Ni on the Ga site in monoclinic Ga2O3 (6-fold O-coordinated Ga site, mean distance 2.00 Å, total magnetic moment 1 μB for q = 0 and 2 μB for q = -1) was studied in DD-r²SCAN, where its mass-weighted structural difference ΔQ = (Σ mi ΔR_i²)^½ between charge states 0 and -1 equals 1.97 amu^½ Å and its maximum atomic displacement between charge states 0 and -1 equals 0.17 Å. Within r²SCAN on r²SCAN+rVV10 geometries, a C atom (bonded to H, N and C; one of 2 alike) of intact adsorbed pyridine on clean (110)-oriented GaAs surface (0.74 nm⁻² coverage) is found to have a Bader charge on C in the ground state of 0.52 e. Within transition-state theory on PBEsol with r²SCAN+rVV10's prefactor, an Mo self-adatom at a close-packed step on Mo(110), Sb impurities filling alternate edge positions (remark: the same calculation in r2SCAN+rVV10 missed its lab check on barriers; the adatom is metastable, as it's lower once it enters or rearranges the surface; the added element's arrangement is assumed) is found to have a hopping rate per path for step descent at 25 °C of 1.2e-40 s⁻¹, a hopping rate per path for step descent at 100 °C of 4.3e-30 s⁻¹, a hopping rate per path for step descent at 250 °C of 4.6e-18 s⁻¹ and a hopping rate per path for step descent at 400 °C of 2.1e-11 s⁻¹. A vacant O lattice site in ZnInGaO4 (R3m) (1×10^20 uncharged defects per cm³ at O positions with 1 Zn and 3 In in the first shell, ordered lattice, mean over all directions) was studied in HSE06 (partly with r²SCAN force constants) + T-matrix and Boltzmann transport (remark: the same calculation in r2SCAN missed its lab check; the real, disordered material conducts heat much less well; a lower structure may have been missed; this charge state may not be the stable one), where its lattice thermal conductivity (T = 300 K, boundary mean free path Λb = 20 nm) equals 5.12 W/m·K, its lattice thermal conductivity (T = 300 K, boundary mean free path Λb = 100 nm) equals 8.09 W/m·K and its lattice thermal conductivity (T = 300 K, boundary mean free path Λb = 1000 nm) equals 12.2 W/m·K. Within r²SCAN+rVV10//rev-vdW-DF2, the surface reaction Ti(NH3)F4_ads → Ti(NH3)F3_ads + F_ads on TiN(100), N/Ti termination (remark: the same calculation in rev-vdW-DF2 missed its lab check) is found to have a forward activation barrier from the adsorbed reactant of 1.60 eV. Within r²SCAN+rVV10, rock salt AlN with Zr on 6.25% of the cation sites and compensating vacancies on 2.08% of the cation sites (stress-free, one quasi-random Al44Zr3N48 cell) is found to have an effective CN of Zr of 5.8, an average first-shell bond length of Zr of 2.130 Å, an effective CN of Al of 5.9, an average first-shell bond length of Al of 2.028 Å, an effective CN of N of 5.8 and an average first-shell bond length of N of 2.034 Å. Within transition-state theory on HSE06-D3(BJ)//r²SCAN+rVV10, the reaction O-H* + HfCl4 → O-HfCl3* + HCl at a full inhibitor layer of aniline (bound by aniline + OH* → C6H6N* + H2O; 2.7 per nm²), less one molecule per cell, on amorphous MoO3 with 4.1 OH/nm² (model of the native oxide on Mo) (1.46 nm² supercell, gas pressure 10 Pa) (remark: not checked against measurements; a structure isn't fully relaxed; from a constrained structure, not a true saddle; one patch of a glass that a learned potential made; with estimated vibrations) is found to have a base-10 logarithm of the per-site net rate in s⁻¹ at 150 °C, assuming no competing reactions of 4.2, a base-10 logarithm of the per-site net rate in s⁻¹ at 250 °C, assuming no competing reactions of 4.1 and a base-10 logarithm of the per-site net rate in s⁻¹ at 350 °C, assuming no competing reactions of 4.0. SiH2OCH(CH2N(CH3)2)(CH3)* → dmap* + SiH2* on Cu(111) (dmap: 1-dimethylamino-2-propoxide) was studied in optB88-vdW//rev-vdW-DF2 (remark: the same calculation in rev-vdW-DF2 missed its lab check), where its forward activation barrier from the adsorbed reactant equals 1.16 eV. Within r²SCAN+rVV10 on rescaled rev-vdW-DF2 geometries, Sn in place of one Si atom 4.4 Å below the Si-terminated tetragonal WSi2(112) surface (remark: the same calculation in rev-vdW-DF2 missed its lab check on pure metals) is found to have a Sn-for-Si substitution energy vs. α-Sn(s) and Si(s) of 2.11 eV. one zinc atom on an unsupported 1T-TiS2 monolayer with two sulfur vacancies, one on each side, at the closest possible distance (adsorbed state, relaxed) was studied in r²SCAN+rVV10, where its QTAIM charge of Zn equals 0.16 e, its Hirshfeld spin population of Zn, N↑ − N↓ equals 0.01 μB, its net spin moment equals 4 μB, its r_min(Zn–S) equals 2.46 Å and its r_min(Zn–Ti) equals 2.67 Å. A Ta atom (in C8H24N4Ta; bonded to 4 N, and to N of the surface) of the adsorbed product of the step N-H* + Ta(NMe2)5 → N-Ta(NMe2)4* + HNMe2 on β-Si3N4 (0001) with surface densities of 6.0 nm⁻² for NH2 and 6.0 nm⁻² for NH (0.67 nm⁻² coverage) was studied in r²SCAN ΔSCF on r²SCAN+rVV10 geometries (remark: its lab check passed, but had no case like this; its calibration, in a metal, may not carry over; the product may have lower forms; less sure for a transition metal in a compound), where its BE(Ta 4f7/2) relative to E_vac of the surface prior to adsorption (single-line experimental calibration) equals 28.56 eV. Ta in an interstitial position in ordered Sc0.125Al0.875N (Cm) (chemically ordered alloy, elemental reservoirs (Δμi = 0 for all species)) was studied in rev-vdW-DF2 with HSE06 band edges (remark: a lower state may be missing; an unsure finite-size correction; not checked against measurements), where its defect formation energy at mid-gap equals 7.70 eV and its q minimizing the formation energy E_f(q) at EF = Eg/2 above the VBM equals 3 e. cubic SnP (structure optimized with r2SCAN) was studied in HSE06 + Boltzmann transport with a constant mean free path (remark: not checked against measurements), where its orbital contribution to the transverse MR ratio (3-axis avg., B·λ = 100 T·nm) equals 0.18 %, its orbital contribution to the transverse MR ratio (3-axis avg., B·λ = 1000 T·nm) equals 7.7 %, its relative resistivity change from orbital motion in a longitudinal magnetic field, averaged over three axes at Bℓ = 100 T nm equals 0.047 % and its relative resistivity change from orbital motion in a longitudinal magnetic field, averaged over three axes at Bℓ = 1000 T nm equals 3.0 %. Within r²SCAN+rVV10, an Ir monomer on Al(111) (remark: this method missed its lab check on metal adatoms; one such structure, met by chance) is found to have an adsorption energy from the isolated gas-phase atom, surface-incorporated or rearranged configuration of -8.390 eV. Be on the C site in 4H-SiC (P6_3mc) (C(k) site, total magnetization 1 μ_B (q = -1) and 0 μ_B (q = -2)) was studied in DD-r²SCAN (remark: the same atoms are lower as another defect), where its charge-state transition level (-2/-1) referenced to the VBM equals 2.42 eV and its charge-state transition level (-2/-1) under the CBM equals 1.09 eV. When SiC (phase not stated) is measured, the defect level above the valence band is 0.6 eV (for Be, Hall mobility, acceptor, one of two levels of double acceptor, simplified analysis, Hall measurements) and the defect level above the valence band is 0.42 eV (for Be, Hall mobility, acceptor, one of two levels of double acceptor, simplified analysis, Hall measurements). Within rev-vdW-DF2, SiCl2N(C(CH3)(NCH(CH3)2))(CH(CH3)2)* → SiClN(C(CH3)(NCH(CH3)2))(CH(CH3)2)* + Cl* on Si-terminated NiSi2(111) (remark: not checked against measurements) is found to have a ΔE of reaction with adsorbates at infinite separation of -0.37 eV. Within PBEsol + Boltzmann transport with a constant mean free path, La4Si4I3 (C2/m) (r2SCAN-relaxed structure, b < c < a) (remark: the same calculation in r2SCAN missed its lab check; without dispersion, so weakly bound layers or chains may lie too far apart; may not be converged; so anisotropic that a polycrystal's value can lie far from the mean) is found to have a direction-averaged initial slope dρ_H/dB of the ordinary Hall resistivity at 295 K (negative if electron-like) of -16.5 ×10⁻¹⁰ m³/C. Within r²SCAN+rVV10, an isolated slab with 6 metal-atom layers built from bulk P42/nmc ZrO2 in the (101) orientation (indexed on a 3.6 × 3.6 × 5.2 Å cell, bare, doped with 1 Al for Zr and 1 interstitial H per 45 Å² cell, dopants in the outermost cation layer) (remark: not checked against measurements) is found to have a site-averaged aluminum effective coordination number of 4.7, an average length of the bonds formed by aluminum of 1.861 Å, an average atoms-in-molecules (AIM) charge on aluminum of 2.50 e, a nearest Al–H separation of 4.26 Å and an average change in the vectors between bonded atoms far from any dopant of 0.03 Å. Co on the Si site at the (110) twin boundary in MnP-type NiSi (solute coverage 1.47 atoms/nm²) was studied in LDA, where its moment on the Co solute atom equals 0.92 μB. An O atom (bonded to 2 Ga and 1 Zn; 3.80 Å from the defect) at an O vacancy (charge +2; the missing O was bonded to 1 In, 1 Ga and 1 Zn; nearest metals Ga at 2.3 Å, Zn at 2.4 Å, In at 2.5 Å, Ga at 2.7 Å and Zn at 3.2 Å) in amorphous In-Ga-Zn-O (In:Ga:Zn = 1:3:6) was studied in LAK on r²SCAN geometries (remark: such values missed their lab check; a learned potential made the glass), where its electric quadrupole coupling constant C_Q of the O-17 nucleus equals 5.71 MHz. Within ωB97M-V//ωB97X-D3(BJ), gas-phase bond cleavage in SiH2FI⁻ yielding SiHFI + H⁻ (remark: not checked against measurements) is found to have a 0 K dissociation energy of 3.55 eV. Within HSE06, a pair made of a vacant O site and a vacant O site in monoclinic ZrO2 (energetically preferred configuration in each charge state) (remark: the supercell may bias an open shell's anisotropy; its two charges lie on unlike sites or axes; not checked against measurements) is found to have a defect level E(0/-1) − Ev, hydrostatic strain with ΔV/V₀ = -1.5% of 4.769 eV, a defect level E(0/-1) − Ev, hydrostatic strain with ΔV/V₀ = +1.5% of 4.775 eV, an ε(0/-1) − E_VBM at -2% biaxial (001) strain of 4.902 eV, an ε(0/-1) − E_VBM at +2% biaxial (001) strain of 4.733 eV, a defect level E(0/-1) − Ev, uniaxially stressed along [100] to -1% strain of 4.813 eV and a defect level E(0/-1) − Ev, uniaxially stressed along [100] to +1% strain of 4.709 eV. An O atom (neighbours Zn at 1.95 Å (which has 5 O), Zn at 1.96 Å (4 O), Zn at 2.07 Å (4 O), In at 2.20 Å (4 O); 3.38 Å from the defect) at an O vacancy (charge 0; the missing O was bonded to 2 In and 2 Zn; nearest metals Zn at 1.7 Å, In at 1.7 Å, In at 2.3 Å, Zn at 3.0 Å and Ga at 3.5 Å) in amorphous In-Ga-Zn-O (In:Ga:Zn = 1:1:2) was studied in LAK with a full core hole on r²SCAN geometries (remark: such values missed their lab check; a learned potential made the glass; the structure isn't a minimum in HSE06), where its O K-edge absorption onset shift relative to the same atom without the defect equals -0.04 eV and its O K-edge absorption centroid shift relative to the same atom without the defect equals 0.13 eV. an isolated slab with 8 metal-atom layers built from bulk P42/nmc Hf0.5Zr0.5O2 in the (112) orientation (indexing cell 3.6 × 3.6 × 5.2 Å, alternate-plane Hf/Zr order, substitution per face: 1 × (2 F for one O) per 37 Å²) was studied in r²SCAN+rVV10 (remark: not checked against measurements; the film left that phase as it relaxed, and what it became depends on the search), where its effective coordination number in cation layer 1 from the surface, averaged over both faces equals 5.8, its effective coordination number in cation layer 2 from the surface, averaged over both faces equals 6.5, its effective coordination number in cation layer 3 from the surface, averaged over both faces equals 6.8 and its effective coordination number in cation layer 4 from the surface, averaged over both faces equals 6.7.